Calculations on the (100) surface plane of monoclinic IrPd$_{11}$Au$_{4}$Sn$_{12}$Sb$_{4}$ (Cm) with the study of adsorption in HSE06+D4 (starting from r²SCAN's structures) (remark: on one of two sides that nearly tie) yield a S adsorption energy (HSE06+D4) of -0.62 eV and a difference in adsorption energies ΔE$_{ads}$(H) − ΔE$_{ads}$(S) from D4-corrected HSE06 of 0.14 eV.